Task: estimate the DD-r²SCAN result for the complex formed by a Ga-on-Al substitution and H in an interstitial position in alpha-Al₂O₃ [R-3c] (net magnetization 0 μB (q = +1), 1 μB (q = 0), metastable geometry for q = +1) (remark: one charge is never the lowest (negative U); one vibration describes it poorly; from an extrapolated curve; such barriers missed their lab check, and real ones can be far lower).
Answer: classical capture barrier from the configuration-coordinate curves (electron capture at charge +1) 0.17 eV and Marcus capture barrier (electron capture at charge +1) 0.10 eV

Task: estimate the HSE06 result for C on O's site next to La on Hf's site in monoclinic HfO2 [P21/c] (on the O site with 3 Hf neighbours at a mean 2.08 Å, net spin 0 μB at charge +3 and 1 μB at charge +2) (remark: it has rearranged away from the named sites; from an extrapolated curve; such barriers missed their lab check, and real ones can be far lower).
Answer: classical capture barrier from the configuration-coordinate curves (electron capture at charge +3) 0.68 eV

Q: What does HISS give for the complex formed by a B-on-Si substitution and a Mg-on-Si substitution in 4H-SiC (both defects at cubic (k) sites of the Si sublattice, net magnetic moment 1 μB at q = -2 and 0 μB at q = -3, not the lowest-energy form but a metastable one at q = -3) (remark: the pair isn't bound at some charges; such barriers missed their lab check, and real ones can be far lower)?
A: The classical capture barrier from the configuration-coordinate curves (electron capture at charge -2) is 0.25 eV, the Marcus capture barrier (electron capture at charge -2) is 0.26 eV and the Marcus capture barrier (hole capture at charge -3) is 1.98 eV.

Q: What does r2SCAN give for Al on Y's site in cubic Y2O3 [Ia-3] (on the Y site with 6 O neighbours at a mean 2.28 Å, net spin 1 μB at charge +1 and 0 μB at charge 0) (remark: the host also self-traps holes; from an extrapolated curve; such barriers missed their lab check, and real ones can be far lower)?
A: The classical capture barrier from the configuration-coordinate curves (hole capture at charge 0) is 0.08 eV and the Marcus capture barrier (hole capture at charge 0) is 0.11 eV.